Compound & Space group & System & Method & Cleaving energy [J/m^2] \\
\hline
monoclinic AuSb2S2 & P21/m & 2D form, 1 ML & r2SCAN+rVV10 & 0.81 \\
tetragonal Ag2WSe4 & I-42m & 2D form, 2-layer-thick film & r2SCAN+rVV10 & 0.33 \\